Simulation summary

zircon (ZrSiO4), lanthanum–nitrogen complex (LaZr–NO), charge 0, spin 1, about Cs symmetry, nucleus: O with 1 Si at 1.61 Å, 1 Zr at 2.16 Å and 1 La at 2.34 Å, 2.76 Å from the atom with the most spin; r²SCAN on HSE06 geometries (remark: the ground state is unsure; in a test radical the isotropic part was over 25% off the all-electron value); isotropic hyperfine parameter a for ¹⁷O -1.22 MHz; A_dip(¹⁷O) (A∥ = A_iso + 2A_dip) -1.17 MHz
anatase TiO2(001) with a terminal hydroxyl coverage of 4.7 OH/nm², reaction O-H* + MgCp2 → O-Mg(C5H5)* + CpH (first ligand exchange), 1.28 nm² cell; rev-vdW-DF2//r²SCAN+rVV10 (remark: not checked against measurements; a structure isn't fully relaxed); adsorption energy before reaction (negative if bound) -0.88 eV
(Mg, Nb) co-doped BaTiO3 perovskite (1 Mg and 2 Nb on Ti sites per 8 f.u.), lowest arrangement found, stress-free, space group Cm, pseudocubic axes a ≤ b ≤ c; PBEsol on r²SCAN+rVV10 geometries (remark: this method missed its lab check); ion-clamped dielectric constant in the a direction 5.63; bb component of the electronic dielectric tensor 5.55; high-frequency dielectric constant along c 5.55
the reaction Sc(Me-amd)Cp2* → Sc(CH3NC(CH3)NCH2)Cp2* + H* on Al/Sc-terminated Al3Sc(111) precovered with 2.5 CH3CH(CH2)CH3 per nm², 2.03 nm² cell, Me-amd: N,N'-dimethylacetamidinate; r²SCAN+rVV10//rev-vdW-DF2 (remark: the same calculation in rev-vdW-DF2 missed its lab check on clean surfaces' barriers; any barrier to entering the layer is left out); TS energy vs. gas-phase reactant 0.06 eV
Ge(111), with one Cl on each top Ge atom, after adsorbing 6.4 Cl per nm², reaction Cl(g) → Cl(surface), 1.25 nm² cell; RPBE//r²SCAN+rVV10 (remark: r2SCAN+rVV10 missed its lab check on metals; a rebuilt layer, which a real surface needn't reach); mean differential reaction energy over the range from zero to this coverage -2.22 eV
orthorhombic Hf0.5Zr0.5O2(100) on amorphous SiO2, Zr atom (bonded to 6 O at 2.02 to 2.33 Å; 2.3 Å from the defect's centre; 1.5 Å into the orthorhombic Hf0.5Zr0.5O2 from the interface) at an O vacancy (charge 0; 0.4 Å into the orthorhombic Hf0.5Zr0.5O2 from the interface) in a stack; PBEsol ΔSCF on HSE06 geometries (remark: atoms' shifts narrowly missed their lab check; one small model of the interface; the alloy is an ordered stand-in); Zr 3d BE shift vs. the same atom without the defect -0.18 eV; initial-state term of ΔEB(Zr 3d) relative to the same atom in the defect-free model 0.03 eV; Zr 3d ΔBE, final-state part (with defect minus without, same atom) -0.21 eV
an extra Co atom in amorphous Zn2SiO4, charge +2, mean over cells; DFT (r2SCAN) (remark: not checked against measurements; a learned potential made the glass); activation barrier for moving 10 Å from the ground-state site 1.85 eV
MoP (P-6m2), silver diffusion via vacancies, on P's site, paired with a vacancy of P; PBEsol on r²SCAN geometries (remark: the same calculation in r2SCAN missed its lab check); Ea for diffusion at constant cv 1.74 eV
NbOI2-type monolayer NbOI2, at +2% strain along the halogen-bridged axis with the other axis held, relaxed from a polar start; r²SCAN+rVV10 (remark: this method missed its lab check); polar displacement of the metals along the metal-oxygen chain axis 0.106 angstrom
amorphous In-Ga-Zn oxide (In:Ga:Zn = 1:4:1), O atom (bonded to 2 Ga and 1 Zn; 3.59 Å from the defect) at interstitial H (charge -1; as a hydroxyl; nearest metals Ga at 2.3 Å, Zn at 2.6 Å, Ga at 2.6 Å, In at 2.8 Å and Zn at 2.9 Å); DFT (r2SCAN) (remark: such values missed their lab check; a learned potential made the glass; metals trap two of the electrons, and in HSE06 such forms are almost never as stable as charge +1; includes a lasting rearrangement of the glass); ¹⁷O quadrupole coupling C_Q (eQV_zz/h) 4.65 MHz; EFG tensor asymmetry 0.30
V_O with added N near the a-ZrO2/a-Al2O3 interface, 0.1 Å into the amorphous Al2O3 from interface 1; hybrid DFT (HSE06) (remark: one site in one model; the defect moves or rebonds away from this site; its depth differs with its charge); M_tot (spin) for charge state +2 1 Bohr magnetons; shortest bond length of the N atom, to O, charge state +2 1.390 angstrom; q_IAO(N), charge state +2 -0.32 e; peak single-atom spin from Hirshfeld population analysis, on N, in the +2 charge state 0.71 Bohr magnetons
gas-phase dissociation SiCl2(thf) → SiCl2 + THF, thf: tetrahydrofuran; CCSD(T)//ωB97X-D3(BJ) (remark: not checked against measurements); dissociation energy at 0 K 0.82 eV
reaction Ni(tmeda)Cl2* + Al(CH3)2* → Ni(tmeda)Cl* + Al(CH3)2Cl* on Al-terminated NiAl(100), tmeda: tetramethylethylenediamine; harmonic transition-state theory on optB88-vdW//rev-vdW-DF2 (remark: the same calculation in rev-vdW-DF2 missed its lab check on barriers; the barrier may be far too high, as the path may not begin at the reactant's lowest pose; only an estimate, as no saddle converged); log10 of the site-normalized forward rate constant in s⁻¹ at unit coverages, 200 °C 4.0; log10 of the site-normalized forward rate constant in s⁻¹ at unit coverages, 300 °C 5.6; log10 of the site-normalized forward rate constant in s⁻¹ at unit coverages, 400 °C 6.7; log10 of the reverse rate constant in s⁻¹ at 300 °C, per site at unit coverages 4.5
GaP (F-43m) with S on 1.56% of the P sites (3.9×10²⁰ cm⁻³), periodic array of neutral dopants, at the undoped r2SCAN lattice, no spin-orbit coupling; LAK on r²SCAN geometries (remark: not checked against measurements); no. of mobile electrons per dopant atom 1
surface obtained by adding 15.2 N atoms per nm² to bare Mo(100), recoil ejection of N from the surface, kick along the outward normal to the N atom, which has 3 N-Mo bonds to the surface and is outermost, 0.79 nm² cell at 0 K; PBEsol on r²SCAN geometries (remark: the same calculation in r2SCAN missed its lab check on differences between elements' cohesive energies); energy required to fully detach neutral N without re-optimisation of any atomic positions 8.55 eV
TiN (Fm-3m), rhodium diffusion via vacancies, on Ti's site, paired with a vacancy of Ti; PBEsol on r²SCAN geometries (remark: the same calculation in r2SCAN missed its lab check); Ea for diffusion at constant cv 2.66 eV